First-principles data

RbCdSb (P2<sub>1</sub>3, #198) by HSE06 -> calculated smallest direct gap 1.41 eV
Ca6Ge2Se3S5 (R3m) by HSE06 -> atomic volume 24.1 Å³/atom
cubic perovskite CsCaF<sub>3</sub> by r2SCAN -> atomic volume 18.4 Å³/atom
CaLaSi<sub>4</sub> (P6/mmm, #191) by r2SCAN -> atomic volume 20.9 Å³/atom
BiBr<sub>2</sub>F (Immm, #71) by r2SCAN -> high-frequency relative permittivity 4.40
BiMgO(BO<sub>3</sub>) (Pbcn, #60) by r2SCAN+rVV10 -> magnetization M 0.00 μB per atom
LiAlC (F-43m, #216) by r2SCAN with independent particles and HSE06's gap, where absorption reaches 1 per μm (remark: by direct transitions alone, 2.86 eV above the indirect gap) -> photon energy at which the absorption coefficient reaches 1 μm⁻¹ 4.40 eV
NH4SiH2Cl (P-1) by r2SCAN+rVV10 -> atomic volume 10.8 Å³/atom